Task: estimate the r2SCAN+rVV10 result for Zn$_2$TeSe (#8).
Answer: mean phonon frequency ⟨ω⟩ for Zn atoms 144 cm-1, mean phonon frequency ⟨ω⟩ for Te atoms 121 cm-1 and mean phonon frequency ⟨ω⟩ for Se atoms 156 cm-1

Q: What does r2SCAN+rVV10 give for PdNF (#2)?
A: The mean phonon frequency is 370 cm-1, the first-moment Debye temperature is 710 K, the largest phonon band gap is 1658 cm-1, the energy of zero-point lattice vibrations is 68.9 meV/atom and the specific heat c$_v$ at 298 K is 0.433 J/g·K.